First-principles data

When LiAgAl<sub>2</sub>Se<sub>4</sub> [#121] is calculated with r2SCAN, the ΔH<sub>f</sub> is -0.97 eV atom⁻¹. We ran MACE-MPA-0 (machine-learned potential) on TaNiGe [#129] and found that its volume is 14.7 Å^3/atom. We ran PBEsol on Co<sub>3</sub>Ru<sub>2</sub>Cu<sub>2</sub> [#12] and found that its mean distance d<sub>avg</sub> of the 12 nearest atoms from the Ru site is 2.553 angstrom. When MgZnO<sub>2</sub> [#8] is calculated with r2SCAN (remark: doubtful), the hole effective mass m<sub>h</sub>* harmonically averaged over directions is 1.038 m_0.